{"formula": "Si(NH₂)₂(OH)-NHSiH₃ + HF reaction in water (Si–N bond breaking, silicon nitride cluster model)", "case": "no added explicit water, 1 mol L⁻¹ etchant, associative reaction path", "xc": "PBE0-D3(BJ)/SMD//B3LYP-D4", "remark": "this method missed its lab check; probably overstates the barrier, as another protonated group would leave first; ωB97M-V's Si-N barriers are far below those from measured etch rates", "free energy of activation ΔG_act (25 °C, max. rise from reactants or any prior minimum) [kJ/mol]": 106.3, "decadic logarithm of the Eyring–Polanyi rate per bond in s⁻¹ at 25 °C with etchant at 1 mol dm⁻³": -5.8}
{"formula": "In-N cleavage by H₃PO₄(aq) in a model of InN in alkali (cluster: [In(OH)₃-NH₂]⁻)", "case": "plus 3 explicit H2O, etchant conc. 1 M, route beginning with attachment of the incoming group to the metal", "xc": "ωB97M-V/SMD//B3LYP-D4", "remark": "this method missed its lab check; the metal has fewer neighbors than in many solids, so may react far more easily than its film; the metal may hold too few waters; ωB97M-V's barriers on metals are below measured ones", "maximum Gibbs energy rise from the reactants or any on- or off-path minimum to a later transition state at 25 °C [kJ/mol]": 50.2}